Computed values

Ba4Zr2TiNbO12 (space group #139) by DFT-PBE -> E_form -3.12 eV/atom
Ge2BiSbTe5 (space group #8) by PET-OMat-S (machine-learned potential) -> E_form -0.10 eV/atom
Cd3ZnS4 (cadmium zinc sulfide) (space group #215), neutral missing Cd atom, 32-atom cell, from the pure elements by DFT-PBE -> defect formation energy 3.91 eV
Ge4SeS3 (space group R3m) by GW (G0W0 from PBE) -> calculated band gap 0.58 eV
HfSn3O8 (hafnium tin oxide) (space group #47), neutral missing O atom (site 2 of 4), 24-atom cell by DFT-r2SCAN -> average outward displacement of the defect's nearest neighbors -0.062 angstrom, largest atomic shift in the host crystal 0.079 angstrom
In2GaAlAs4 (indium gallium aluminum arsenide) (space group #160), Si-for-Ga substitution, 1 in 4 by DFT-PBEsol -> lattice constant a 4.167 angstrom, length of lattice vector c 40.75 angstrom, average bond length at the dopant site (4 nearest neighbors) 2.450 angstrom, change in average atomic volume 0.290 %
TaNb3N4 (tantalum niobium nitride) (space group #187), (11-20) surface, 5.9 Å film by DFT-PBE (remark: doubtful: it includes the strain energy of another functional's geometry) -> surface energy per unit area 2.65 J/m^2
In3GaTe4 (indium gallium telluride) (space group #121), (100) surface, 12.3 Å film by DFT (LDA) -> surface energy per unit area 0.28 J/m^2